Calculated properties

Q: What does PBEsol give for the point defect Ni_Ir in SrCaIr2Si2 in No. 99 (1 in every 8 substituted)?
A: The density of states N(E) averaged over approximately EF ± 0.4 eV is 0.511 states/eV per atom.